Calculated properties

* aqueous cleavage of the Si-Si bond of SiH2(NH2)-SiH3 (a cluster model of silicon-rich nitride) by F⁻, associative attack at 1 molar etchant, with 3 more water molecules included explicitly: LC-ωPBE-D3(BJ)/SMD//B3LYP-D4 (remark: this method missed its lab check) Gibbs free energy of association of the separated reactants into the reactant complex at 25 °C 33.1 kJ/mol, G(TS1) − G(separated reactants) for Si–F formation at 25 °C 55.4 kJ/mol, free energy of intermediate 1 (adduct) at 25 °C with respect to the separated reactants 41.7 kJ/mol, Gibbs free energy change from the isolated reactants to the second transition state (hydrogen transfer) at 25 °C 53.1 kJ/mol, Gibbs free energy of the second intermediate (adduct) relative to the separated reactants at 25 °C 37.7 kJ/mol, free energy of the Si–O bond-forming transition state TS3 relative to the isolated reactants at 25 °C 74.3 kJ/mol
* aqueous Ge-Si scission with HF₂⁻ as the etching species (GeH₂(SiH₃)-SiH₃ cluster for SiGe), etchant at 1 mol/L, no additional explicit waters, direct adduct-free path: ωB97M-V/C-PCM//B3LYP-D4 (remark: this method missed its lab check; with so few waters the separated reactants lie too high, so the etchant seems too reactive) Gibbs free energy of association of the separated reactants into the reactant complex at 25 °C 25.3 kJ/mol, Gibbs energy of the transition state relative to the separated reactants (2 Ge-F bonds form, Ge-Si breaks and H transfer, 25 °C) 142.7 kJ/mol, free energy of the product complex with respect to the isolated reactants at 25 °C 16.9 kJ/mol
* aqueous-phase Si-H oxidation of SiH₃-H by H₂O₂ with NH₃, nonconcerted oxidation, 3 additional explicit H₂O, 1 M preformed etchant complex: ωB97M-V/SMD//B3LYP-D4 (remark: this method missed its lab check) Gibbs free energy of association of the separated reactants into the reactant complex at 25 °C 25.5 kJ/mol, G(TS1) − G(separated reactants) for Si–O formation at 25 °C 58.7 kJ/mol, G(adduct intermediate) − G(separated reactants) at 25 °C 54.1 kJ/mol, Gibbs free energy of TS2 (H–O formation, Si–H and O–O cleavage, H transfer) relative to the separated reactants at 25 °C 112.0 kJ/mol, free energy of the product complex with respect to the isolated reactants at 25 °C -392.7 kJ/mol
* the aqueous cleavage of the Si-Si bond of SiF3-SiH2CH3 (a cluster model of carbon-doped silicon) by water, 3 further explicit waters, in pure water, associative path: ωB97M-V/C-PCM//B3LYP-D4 (remark: this method missed its lab check) Gibbs free energy of association of the separated reactants into the reactant complex at 25 °C 22.9 kJ/mol, G(TS1) − G(separated reactants) for Si–O formation at 25 °C 25.6 kJ/mol, free energy of intermediate 1 (adduct) at 25 °C with respect to the separated reactants 28.2 kJ/mol, Gibbs free energy of TS2 (Si–O bond formation) relative to the separated reactants at 25 °C 47.8 kJ/mol, Gibbs free energy of the second intermediate (adduct) relative to the separated reactants at 25 °C 44.3 kJ/mol, Gibbs energy of the third transition state relative to the separated reactants (Si-Si breaks and H transfer, 25 °C) 138.5 kJ/mol
* the aqueous oxidation of the Ge-Si bond of GeH2(OH)-SiH3 (a cluster model of SiGe) by ClO⁻, 3 further explicit waters, etchant at 1 mol/L, multistep oxidation: ωB97M-V/C-PCM//B3LYP-D4 (remark: this method missed its lab check) Gibbs free energy of association of the separated reactants into the reactant complex at 25 °C 24.6 kJ/mol, G(adduct intermediate) − G(separated reactants) at 25 °C 26.1 kJ/mol, Gibbs energy of the second transition state relative to the separated reactants, Si–O forms, Ge–Si breaks and O–Cl breaks, 25 °C 36.8 kJ/mol, free energy of the product complex with respect to the isolated reactants at 25 °C -417.8 kJ/mol
* the aqueous cleavage of the Al-As bond of Al(OH)2(H2O)-AsH2 (a cluster model of AlAs) by HCl, 3 further explicit waters, etchant at 1 mol/L, its parts already together, direct path with no adduct: ωB97M-V/C-PCM//B3LYP-D4 (remark: this method missed its lab check; includes the metal's uptake of water; the metal may hold too few waters) Gibbs free energy of association of the separated reactants into the reactant complex at 25 °C -32.0 kJ/mol, free energy ΔG at 25 °C of the first activated complex, for transfer of H, taking the separated reactants as zero 27.1 kJ/mol, ΔG(separated reactants → intermediate) at 25 °C (bond intact, no new groups on the metal other than aqua ligands) -56.8 kJ/mol, free-energy barrier height of TS2 vs. free reactants (Al–Cl made, Al–As broken), 25 °C -30.4 kJ/mol, free energy of the product complex with respect to the isolated reactants at 25 °C -103.2 kJ/mol
* the aqueous cleavage of the Si-Br bond of Si(SiH3)3-Br (a cluster model of silicon after a halogen's etch) by acid hydrolysis with H3O⁺, 1 further explicit water, etchant at 1 mol/L, associative path: LC-ωPBE-D3(BJ)/SMD//B3LYP-D4 (remark: this method missed its lab check; with so few waters the separated reactants lie too high, so the etchant seems too reactive) Gibbs free energy of association of the separated reactants into the reactant complex at 25 °C 37.6 kJ/mol, G(adduct intermediate) − G(separated reactants) at 25 °C 83.3 kJ/mol, free energy of the product complex with respect to the isolated reactants at 25 °C 84.1 kJ/mol
* the aqueous cleavage of the In-As bond of In(OH)2(H2O)-AsH2 (a cluster model of InAs) by OH⁻, 6 further explicit waters, etchant at 1 mol/L, hydrolysis: LC-ωPBE-D3(BJ)/SMD//B3LYP-D4 (remark: this method missed its lab check; includes the metal's uptake of water; the metal may hold too few waters) Gibbs free energy of association of the separated reactants into the reactant complex at 25 °C -45.1 kJ/mol, Gibbs energy of TS-1 relative to the free reactants, In-As breaks, at 25 °C 55.2 kJ/mol, ΔG(INT) vs. separated reactants, bond cleaved and no new non-water ligand on the metal, 25 °C 43.3 kJ/mol, Gibbs free energy change from the isolated reactants to the second transition state (hydrogen transfer) at 25 °C 52.4 kJ/mol, free energy of the product complex with respect to the isolated reactants at 25 °C -7.3 kJ/mol
* the aqueous cleavage of the Ge-H bond of GeH(SiH3)2-H (a cluster model of SiGe) by OH⁻ with N(CH3)4⁺, 3 further explicit waters, etchant at 1 mol/L, its parts already together, direct path with no adduct: PBE0-D3(BJ)/SMD//B3LYP-D4 (remark: this method missed its lab check) Gibbs free energy of association of the separated reactants into the reactant complex at 25 °C 24.9 kJ/mol, ΔG(INT) relative to isolated reactants (bond cleaved, new group on central atom, T = 25 °C) 108.3 kJ/mol, Gibbs free energy change from the isolated reactants to the second transition state (hydrogen transfer) at 25 °C 108.4 kJ/mol, free energy of the product complex with respect to the isolated reactants at 25 °C 22.6 kJ/mol
* the aqueous cleavage of the Si-C bond of SiF3-C2H5 (a cluster model of a low-k film, as made or after a plasma) by water, 3 further explicit waters, in pure water, associative path: r²SCAN-D4/SMD//B3LYP-D4 (remark: this method missed its lab check) Gibbs free energy of association of the separated reactants into the reactant complex at 25 °C 21.5 kJ/mol, G(adduct intermediate) − G(separated reactants) at 25 °C 32.1 kJ/mol, Gibbs free energy change from the separate reactants to transition state 2 (Si–C bond rupture with 2 H transfers) at 25 °C 128.9 kJ/mol, free energy of the product complex with respect to the isolated reactants at 25 °C -74.5 kJ/mol
* the aqueous cleavage of the Si-N bond of SiF3-NHBH2 (a cluster model of SiBN) by HF, 3 further explicit waters, etchant at 1 mol/L, associative path: DLPNO-CCSD(T)/CBS//B3LYP-D4 plus ωB97M-V/SMD solvation (remark: this method missed its lab check) Gibbs free energy of association of the separated reactants into the reactant complex at 25 °C 29.0 kJ/mol, Gibbs free energy of the first transition state (Si-F bond formation and 2 H transfers) relative to the separated reactants at 25 °C 39.1 kJ/mol, free energy of intermediate 1 (adduct) at 25 °C with respect to the separated reactants 13.1 kJ/mol, TS2 free energy vs. free reactants (2 H transfers, 25 °C) 48.7 kJ/mol, Gibbs free energy of the second intermediate (adduct) relative to the separated reactants at 25 °C 17.8 kJ/mol, free energy of the product complex with respect to the isolated reactants at 25 °C -30.1 kJ/mol
* reaction of Si(OH)₃-OH with H₃PO₄ in water that breaks the Si-O bond, associative attack at 1 molar etchant, with 2 more water molecules included explicitly: DLPNO-CCSD(T)/CBS//B3LYP-D4 plus ωB97M-V/SMD solvation (remark: this method missed its lab check) Gibbs free energy of association of the separated reactants into the reactant complex at 25 °C 17.9 kJ/mol, G(TS1) − G(separated reactants) for Si–O formation at 25 °C 49.6 kJ/mol, free energy of intermediate 1 (adduct) at 25 °C with respect to the separated reactants 47.2 kJ/mol, Gibbs free energy change from the isolated reactants to the second transition state (hydrogen transfer) at 25 °C 61.4 kJ/mol, Gibbs free energy of the second intermediate (adduct) relative to the separated reactants at 25 °C 42.6 kJ/mol, G(TS3, Si-O breaking) − ΣG(isolated reactants) at 25 °C 44.4 kJ/mol
* the aqueous cleavage of the Hf-O bond of Hf(OH)3-OHf(OH)3 (a cluster model of HfO2) by NH2OH (by its O), 3 further explicit waters, etchant at 1 mol/L, a path on which the metal first binds the new group: r²SCAN-D4/SMD//B3LYP-D4 (remark: this method missed its lab check; includes the metal's uptake of water; the metal may hold too few waters; forms with a further bridge, which can be much lower, were left out) Gibbs free energy of association of the separated reactants into the reactant complex at 25 °C -83.7 kJ/mol, G(TS1) − G(separated reactants) for Hf–O formation at 25 °C -70.9 kJ/mol, relative Gibbs energy ΔG of the intermediate (bond uncleaved, incoming non-water group bound to the metal, 25 °C, separated reactants as zero) -114.3 kJ/mol, Gibbs energy at 25 °C of the second transition state, where the hafnium–oxygen bond breaks, referenced to infinitely separated reactants -64.9 kJ/mol, free energy of the product complex with respect to the isolated reactants at 25 °C -83.3 kJ/mol
* hydrolysis of the Si–N bond in the silicon nitride cluster model SiF₃-N(SiH₃)₂ by water in aqueous solution, extra explicit H2O: 2, medium: pure water, mechanism: associative: r²SCAN-D4/SMD//B3LYP-D4 (remark: this method missed its lab check) Gibbs free energy of association of the separated reactants into the reactant complex at 25 °C 25.7 kJ/mol, G(TS1) − G(separated reactants) for Si–O formation at 25 °C 29.0 kJ/mol, free energy of intermediate 1 (adduct) at 25 °C with respect to the separated reactants 0.7 kJ/mol, Gibbs free energy of TS2 (Si–O bond formation) relative to the separated reactants at 25 °C 36.7 kJ/mol, Gibbs free energy of the second intermediate (adduct) relative to the separated reactants at 25 °C 24.6 kJ/mol, ΔG(isolated reactants → TS3) at 25 °C with Si-O bond breaking and H transfer in TS3 36.1 kJ/mol
* aqueous CH3C(O)OOH oxidation of Si-C in Si(OSiH₃)(OH)₂-CH₃, a cluster model for low-k organosilicate glass, with 3 extra water molecules treated explicitly, 1 mol L⁻¹ etchant, oxidation via a multistep mechanism: ωB97M-V/C-PCM//B3LYP-D4 (remark: this method missed its lab check) Gibbs free energy of association of the separated reactants into the reactant complex at 25 °C 25.9 kJ/mol, Gibbs free energy of the first transition state (Si-O bond formation and 4 H transfers) relative to the separated reactants at 25 °C 113.0 kJ/mol, G(adduct intermediate) − G(separated reactants) at 25 °C 64.3 kJ/mol, free energy of the product complex with respect to the isolated reactants at 25 °C -319.4 kJ/mol
* the aqueous cleavage of the Ge-O bond of Ge(OH)3-OGe(OH)3 (a cluster model of GeO2) by HF2⁻, 4 further explicit waters, etchant at 1 mol/L, associative path: ωB97M-V/C-PCM//B3LYP-D4 (remark: this method missed its lab check) Gibbs free energy of association of the separated reactants into the reactant complex at 25 °C 7.1 kJ/mol, G(TS1) − G(separated reactants) for Ge–F formation at 25 °C 19.3 kJ/mol, free energy of intermediate 1 (adduct) at 25 °C with respect to the separated reactants -6.0 kJ/mol, Gibbs free energy of the second intermediate (adduct) relative to the separated reactants at 25 °C -5.7 kJ/mol, G(TS3, Ge-O breaking) − ΣG(isolated reactants) at 25 °C 11.3 kJ/mol, free energy of the product complex with respect to the isolated reactants at 25 °C -31.7 kJ/mol
* aqueous Si-Ge scission with HF₂⁻ as the etching species (Si(GeH₃)(OH)₂-GeH₃ cluster for SiGe), associative attack at 1 molar etchant, with 6 more water molecules included explicitly: LC-ωPBE-D3(BJ)/SMD//B3LYP-D4 (remark: this method missed its lab check) Gibbs free energy of association of the separated reactants into the reactant complex at 25 °C 17.3 kJ/mol, G(TS1) − G(separated reactants) for Si–F formation at 25 °C 49.2 kJ/mol, free energy of intermediate 1 (adduct) at 25 °C with respect to the separated reactants 38.3 kJ/mol, Gibbs energy at 25 °C of the second transition state, where the silicon–germanium bond breaks, referenced to infinitely separated reactants 57.1 kJ/mol, relative Gibbs energy ΔG of INT2 (bond cleaved, incoming group bound to the central atom, 25 °C, separated reactants as zero) 33.6 kJ/mol, ΔG‡ for H transfer via TS3 measured from the separated reactants at 25 °C 36.5 kJ/mol
* Si-Cl hydrolysis of Si(SiH₃)₃-Cl by H2O (halogen-etched Si cluster model, aqueous), extra explicit H2O: 2, medium: pure water, mechanism: associative: ωB97M-V/C-PCM//B3LYP-D4 (remark: this method missed its lab check) Gibbs free energy of association of the separated reactants into the reactant complex at 25 °C 25.1 kJ/mol, G(adduct intermediate) − G(separated reactants) at 25 °C 16.9 kJ/mol, free energy of the second transition state (Si–Cl bond breaking and hydrogen transfer) with respect to the isolated reactants at 25 °C 32.8 kJ/mol, free energy of the product complex with respect to the isolated reactants at 25 °C 26.9 kJ/mol
* Si-O bond breaking by H2O in the water-solvated Si(OSiH₃)F₂-OSiH₃ cluster model of SiO₂, extra explicit H2O: 4, medium: pure water, mechanism: associative: r²SCAN-D4/SMD//B3LYP-D4 (remark: this method missed its lab check) Gibbs free energy of association of the separated reactants into the reactant complex at 25 °C 24.9 kJ/mol, G(TS1) − G(separated reactants) for Si–O formation at 25 °C 42.5 kJ/mol, free energy of intermediate 1 (adduct) at 25 °C with respect to the separated reactants 23.7 kJ/mol, Gibbs free energy change from the isolated reactants to the second transition state (hydrogen transfer) at 25 °C 21.1 kJ/mol, Gibbs free energy of the second intermediate (adduct) relative to the separated reactants at 25 °C 16.3 kJ/mol, TS3 Gibbs energy vs. free reactants (2 H transfers, 25 °C) 33.7 kJ/mol
* aqueous cleavage of the Si-N bond of Si(SiH3)2(NH2)-NHSiH3 (a cluster model of silicon-rich nitride) by F⁻, associative attack at 1 molar etchant, with 3 more water molecules included explicitly: ωB97M-V/SMD//B3LYP-D4 (remark: this method missed its lab check) Gibbs free energy of association of the separated reactants into the reactant complex at 25 °C 27.8 kJ/mol, G(TS1) − G(separated reactants) for Si–F formation at 25 °C 34.7 kJ/mol, free energy of intermediate 1 (adduct) at 25 °C with respect to the separated reactants 34.2 kJ/mol, Gibbs free energy change from the isolated reactants to the second transition state (hydrogen transfer) at 25 °C 72.0 kJ/mol, Gibbs free energy of the second intermediate (adduct) relative to the separated reactants at 25 °C 71.6 kJ/mol, free energy of the product complex with respect to the isolated reactants at 25 °C 12.4 kJ/mol
* aqueous Al-P scission with OH⁻ as the etching species (Al(OH)₂(H₂O)-PH₂ cluster for AlP), 3 extra explicit H2O, [etchant] = 1 M, hydrolysis pathway: ωB97M-V/C-PCM//B3LYP-D4 (remark: this method missed its lab check; includes the metal's uptake of water; the metal may hold too few waters) Gibbs free energy of association of the separated reactants into the reactant complex at 25 °C -88.3 kJ/mol, Gibbs energy of TS-1 relative to the free reactants, Al-P breaks, at 25 °C -52.1 kJ/mol, ΔG(INT) vs. separated reactants, bond cleaved and no new non-water ligand on the metal, 25 °C -78.8 kJ/mol, free energy of the product complex with respect to the isolated reactants at 25 °C -156.6 kJ/mol
* aqueous Ge–Si oxidation reaction between H₂SO₅ and the Ge(OH)₃–SiH₃ molecular cluster model of SiGe, nonconcerted oxidation, 3 additional explicit H₂O, 1 M preformed etchant complex: ωB97M-V/C-PCM//B3LYP-D4 (remark: this method missed its lab check) Gibbs free energy of association of the separated reactants into the reactant complex at 25 °C 3.7 kJ/mol, Gibbs energy of the first transition state relative to the separated reactants (Si-O forms, Ge-Si breaks and 2 H transfers, 25 °C) 74.4 kJ/mol, G_rel of the intermediate (bond cleaved without replacement, T = 25 °C, isolated reactants as zero) -48.4 kJ/mol, Gibbs energy of the second transition state relative to the separated reactants (Ge-O forms, O-O breaks and 2 H transfers, 25 °C) 24.9 kJ/mol, free energy of the product complex with respect to the isolated reactants at 25 °C -437.1 kJ/mol
* attack of water that breaks the Si–Si bond of the SiGe cluster model Si(OH)₃-Si(SiH₃)₂GeH₃ in the aqueous phase, extra explicit H2O: 3, medium: pure water, mechanism: associative: PBE0-D3(BJ)/SMD//B3LYP-D4 (remark: this method missed its lab check) Gibbs free energy of association of the separated reactants into the reactant complex at 25 °C 0.2 kJ/mol, G(TS1) − G(separated reactants) for Si–O formation at 25 °C 59.9 kJ/mol, free energy of intermediate 1 (adduct) at 25 °C with respect to the separated reactants 51.4 kJ/mol, Gibbs free energy ΔG at 25 °C of the second transition state, in which the Si–Si bond breaks, referenced to infinitely separated reactants 71.4 kJ/mol, relative Gibbs energy ΔG of INT2 (bond cleaved, incoming group bound to the central atom, 25 °C, separated reactants as zero) 48.2 kJ/mol, ΔG‡ for H transfer via TS3 measured from the separated reactants at 25 °C 63.6 kJ/mol
* SiF₃-NHSiH₃ + H₃O⁺ acid hydrolysis reaction in water (Si–N cleavage, silicon nitride cluster model), no explicit water beyond the model, etchant concentration 1 mol·L⁻¹, associative mechanism: r²SCAN-D4/SMD//B3LYP-D4 (remark: this method missed its lab check; with so few waters the separated reactants lie too high, so the etchant seems too reactive) Gibbs free energy of association of the separated reactants into the reactant complex at 25 °C 13.7 kJ/mol, G(TS1) − G(separated reactants) for Si–O formation at 25 °C 22.9 kJ/mol, G(adduct intermediate) − G(separated reactants) at 25 °C -17.9 kJ/mol, free energy of the second transition state (Si–N bond breaking and hydrogen transfer) with respect to the isolated reactants at 25 °C 71.8 kJ/mol, free energy of the product complex with respect to the isolated reactants at 25 °C -81.7 kJ/mol